Calculated properties

r²SCAN predicts that Al migration by the vacancy mechanism in BAs (space group F-43m) (zinc-blende, on B's site, paired with a vacancy of B, charge -3) (remark: The r2SCAN search in 216 sites also met a path whose top is at only about 3.4 eV) has an E_mig for 3D diffusion of 3.68 eV and a maximum E_saddle among steps that move the dopant of 1.14 eV.
HSE06 predicts that Sn substituting for Bi in Bi2La4S9 (space group Pnma) (direct coordinates 0.43 0.25 0.44, Wyckoff symbol 4c) (remark: further charges may be stable) has an ε(1+/1-) − Ev of 0.74 eV and an Ec − ε(1+/1-) of 0.97 eV.
HSE06 predicts that the (01-15) surface of delafossite CuScO2 (space group R-3m) (ending in half a plane of ScO2 over Cu, from the bulk band edges) has an ionization energy of 6.0 eV.
r²SCAN predicts that AuCuSc2(1 1 1) surface (space group Fm-3m) (terminated by Sc over Au) has a work function φ of 2.7 eV.